{"compound": "zinc-blende GaAs", "space_group": "F-43m", "system": "As on Ga's site next to O on As's site, charge 0, spin 1/2, about C3v symmetry, nucleus: As with 3 Ga at 2.45 to 2.48 Å and 1 As at 2.49 Å, 2.49 Å from the atom with the most spin, mean of 3 alike", "method": "r²SCAN on HSE06 geometries", "remark": "this charge is never the stable one; the cell is far too small for this state", "⁷⁵As NQCC [MHz]": 104, "∫(ρ↑ − ρ↓) dV over the atom's Voronoi cell [electrons]": 0.032}